Within DFT-r2SCAN, the (110) surface of LiPd2Cu (Fm-3m) (4.2 Å film) (remark: doubtful: it includes the strain energy of another functional's geometry) is found to have a surface energy of 1.31 J/m2. the (0001) ilmenite CoTiO3 surface (14.0 Å thin film) was studied in DFT-r2SCAN, where its surface energy equals 0.95 J/m2.